Calculated properties

Ca2AlSi (Amm2, orthorhombic), fixed Ca2GaSi cell by r2SCAN-L => density of states within about 0.2 eV of the Fermi level 0.320 states/eV per atom, mean Fermi velocity 4.134 10⁵ m/s
WPd4 (R-3m, rhombohedral) by optB88-vdW => density of states within about 0.2 eV of the Fermi level 1.265 states/eV per atom
LaBr2 (R3m), +2.4% biaxial strain in the (0001) plane by optB88-vdW (remark: doubtful: the average over energy may be far from the value at the Fermi level itself, and can even change the other way) => density of states within about 0.2 eV of the Fermi level 1.586 states/eV per atom
LuAuF6 (R-3, rhombohedral) by PBEsol+U => density of states within about 0.2 eV of the Fermi level 0.807 states/eV per atom